Simulation summary

r2SCAN on HSE06 geometries run on baddeleyite-type hafnium oxide, Ca–Ti defect pair (Ca_Hf–Ti_Hf), charge -1, spin 1/2, about C1 symmetry, nucleus: Hf with 7 O at 1.98 to 2.30 Å, 2.18 Å from the atom with the most spin (remark: this charge is never the stable one; the isotropic part lacks core polarization) finished: Hf-177 isotropic HFCC = -18.3 MHz, dipolar ¹⁷⁷Hf hyperfine coupling constant T (A∥ = a_iso + 2T) = 0.69 MHz